Calculations on Co3Ni intermetallic in P-6m2, no. 187 (pressure: 8 GPa) with mBEEF yield a net magnetization of 1.48 μB/atom. Calculations on Ir8Ni3 in C2/m (at 2.5 GPa) with DFT-LDA yield a mean density of states in a window of roughly ±0.4 eV centred on E_F of 1.190 states/eV per atom.